Calculated properties

tetragonal potassium lithium sulfide (KLiS) [P4/nmm]; r²SCAN; compression modulus: 31 GPa
tetragonal actinium iridium germanide (AcIr2Ge2) [P4/nmm]; r²SCAN; compression modulus: 152 GPa
orthorhombic lanthanum zinc oxide (La2ZnO4) [Pnma]; r²SCAN+rVV10; compression modulus: 88 GPa
double perovskite Ba2MnMoO6 [Fm-3m]; r²SCAN; compression modulus: 134 GPa
GdMn6Ge6 [P6/mmm]; r²SCAN; compression modulus: 136 GPa
CaIn [I4/mmm]; r²SCAN+rVV10; compression modulus: 40 GPa
hexagonal hafnium tin carbide (Hf5Sn3C) [P6_3/mcm]; r²SCAN; compression modulus: 130 GPa
orthorhombic AgBF4 (silver tetrafluoroborate) [Pnma]; r²SCAN+rVV10; compression modulus: 49 GPa
hexagonal V5Ge3B [P6_3/mcm]; r²SCAN; compression modulus: 134 GPa
orthorhombic MnSeO3 (manganese selenite) [Pnma]; r²SCAN+U; compression modulus: 88 GPa
monoclinic Ba8AgGa2 intermetallic [C2/m]; r²SCAN+rVV10; compression modulus: 15 GPa
Ga4Te3 [Pnnm]; r²SCAN+rVV10; compression modulus: 35 GPa
CaSc2O4 [Pnma]; r²SCAN; compression modulus: 158 GPa
AuCd-type MoPt; r²SCAN; compression modulus: 296 GPa
tetragonal Mn2Rh intermetallic [I4/mmm]; r²SCAN; compression modulus: 133 GPa
rhombohedral YSc3Ni4 intermetallic [R-3m]; r²SCAN; compression modulus: 95 GPa
orthorhombic CsH2PO2 (cesium hypophosphite) [Pnma]; r²SCAN; compression modulus: 12 GPa
tetragonal chromium molybdenum oxide (Cr2MoO6) [P4_2/mnm]; r²SCAN+U; compression modulus: 226 GPa
cubic titanium aluminum oxide (Ti3Al2O) [P4_132]; r²SCAN; compression modulus: 158 GPa
natisite-type lithium titanium silicate; r²SCAN+U; compression modulus: 114 GPa
orthorhombic LiAl(CN2)2 [Pbcn]; r²SCAN; compression modulus: 105 GPa
CaLaN4 [I41/amd]; r²SCAN; compression modulus: 111 GPa
monoclinic TlCrAsO6 [C2]; r²SCAN+U; compression modulus: 162 GPa
NdScO3 [Pnma]; r²SCAN; compression modulus: 174 GPa
Ca3Si3O8(OH)2 [P-1]; r²SCAN; compression modulus: 82 GPa
orthorhombic K2SiN2 [Ibam]; r²SCAN; compression modulus: 46 GPa
defect chalcopyrite cadmium indium telluride; r²SCAN; compression modulus: 25 GPa
monoclinic lithium iron vanadium oxide (Li3FeV4O12) [C2]; r²SCAN+U; compression modulus: 81 GPa
cubic platinum phosphide (PtP3) [Im-3]; r²SCAN; compression modulus: 141 GPa
LiRh2Sb [Fm-3m]; r²SCAN+rVV10; compression modulus: 172 GPa
Cd3Al2Ge3O12 [Ia-3d]; r²SCAN; compression modulus: 161 GPa
SrAg2GeS4 [I222]; r²SCAN+rVV10; compression modulus: 53 GPa